Simulation summary

Rb2W2O7 (space group C2/c) was studied in DD-r²SCANH with spin-orbit coupling, where its calculated band gap equals 8.28 eV. Within r2SCAN meta-GGA, SrCdB8O14 (space group Pm) is found to have a Young's modulus of 282 GPa.